DFT results

| Compound | Case | Theory | Remark | Result |
|---|---|---|---|---|
| peroxy linkage formed by self-trapped holes (charge state +2) in an amorphous oxide of In and Zn in the atomic ratio 1:2 | on atoms within a few Å of an O site at the top of the valence band, originally bonded to Zn at 1.89 Å, Zn at 2.00 Å, In at 2.17 Å, In at 2.51 Å | HSE06 (relaxed in HSE06) | a learned potential made the glass; not checked against measurements, and a related check on crystals missed; one site in one model; includes a lasting rearrangement of the glass | transition level ε(0/+2) measured down from the CBM 1.42 eV; transition level ε(+1/+2) measured down from the CBM 1.28 eV; transition level ε(0/+2) measured from the VBM 0.65 eV; transition level ε(+1/+2) measured from the VBM 0.79 eV |
| amorphous In-Ga-Zn-O (In:Ga:Zn = 3:1:1) | O atom (neighbours In at 2.03 Å (which has 5 O), In at 2.04 Å (4 O), In at 2.15 Å (6 O); 2.81 Å from the defect) at an O vacancy holding one H (charge -1; as H on metal; the missing O was bonded to 3 In and 1 Ga; nearest metals Ga at 1.7 Å, In at 2.4 Å, In at 2.6 Å, In at 2.9 Å and In at 3.4 Å) | LAK ΔSCF on r2SCAN geometries | not checked against measurements; a learned potential made the glass; it may ionize in a larger cell; metals trap two of the electrons, and in HSE06 such forms are almost never as stable as charge +1; includes a lasting rearrangement of the glass; without the cell's charged background, about 0.2 eV higher per unit of positive charge | O 1s core-level binding energy shift relative to the O average in the defect-free film -1.16 eV |
| gas-phase dissociation GeCpCl3 → GeCpCl2 + Cl | - | r2SCAN-D4//ωB97X-D3(BJ) | not checked against measurements | BDE(0 K) 3.82 eV |
| calcium-doped tetragonal ZrO2 (space group P42/nmc) with Ca on 3.12% of its cation sites and compensating vacancies on 1.56% of its O sites | epitaxially strained to the (111) plane of the polar phase at -3% biaxial strain, in its own lowest-energy orientation, single Zr31CaO63 SQS | r2SCAN+rVV10 | not checked against measurements; the tetragonal cell is distorted, and is tetragonal only on average | ε∞ (mean) 4.89 |
| amorphous SiO2 with 4.1 OH/nm² | (cyclopentadienyl)tris(dimethylamido)hafnium adsorbed on a full inhibitor layer of 1,2,4-triazole (bound by triazole + OH* → C2H2N3* + H2O; 3.4 per nm²), 1.45 nm² of surface per supercell | optB88-vdW//r2SCAN+rVV10 | not checked against measurements; one patch of a glass that a learned potential made; the slab has a lower form | molecular ΔE_ads (negative for binding) -1.15 eV |
| Cl/Pt(111) (single adatom) | - | r2SCAN+rVV10 | this method missed its lab check on barriers; the program warned about an electronic state | lowest hopping diffusion barrier 0.306 eV |
| amorphous In-Zn oxide (In:Zn = 1:1) | O atom (bonded to 3 In and 1 Zn; 3.08 Å from the defect) at an O vacancy (charge 0; the missing O was bonded to 1 In and 3 Zn; nearest metals In at 1.5 Å, Zn at 1.7 Å, Zn at 2.4 Å, Zn at 2.4 Å and In at 3.4 Å) | r2SCAN meta-GGA | not checked against measurements; a learned potential made the glass; with the core hole its sign may differ | O 1s binding energy shift without final-state effects, relative to the O average in the defect-free film 0.43 eV; change in the atom's initial-state O 1s binding energy on introducing the defect 0.07 eV |
| second transition state in the aqueous cleavage of the Si-Si bond of SiH(OH)-SiH2 in the ring SiH(OH)(SiH2)3 (a cluster model of amorphous silicon) by HF2⁻ | 3 further explicit waters, etchant at 1 mol/L, associative path; at this point: Si-Si breaks | B3LYP-D4/C-PCM | - | Si–Si distance to the leaving group 3.040 Å; absolute value of the imaginary frequency 93 cm-1 |
| Si2H6 adsorbed on hydroxylated rutile SnO2(110), with 4.7 terminal OH and 4.7 bridging OH per nm² | undissociated, 0.78 molecules/nm² | HSE06-D3//r2SCAN+rVV10 | not checked against measurements; depends on the slab's thickness; at best metastable, as a reacted form is lower in r2SCAN+rVV10 | E_ads (negative for stable adsorption) -0.50 eV |
| gaseous HfH(NMe2)3 | name: tris(dimethylamido)hydridohafnium | B2GP-PLYP-D3(BJ)//ωB97X-D3(BJ) | not checked against measurements | vertical ionization energy 8.07 eV; ionization energy (adiabatic) 7.34 eV |
| ThCr2Si2-type ScCo2Si2 | - | DFT (PBEsol) | not checked against measurements | electron-phonon mass enhancement parameter λ 0.232; λtr along the a axis 0.265; λtr,c 0.259; Allen-Dynes logarithmic average phonon frequency 26.2 meV |
| second intermediate in the aqueous cleavage of the Si-O bond of SiF3-OB(OH)3⁻ (a cluster model of borosilicate glass) by H3PO4 | 3 further explicit waters, etchant at 1 mol/L, associative path; at this point: adduct | B3LYP-D4/C-PCM | - | d(Si–O) for the bond to the leaving group 1.815 Å |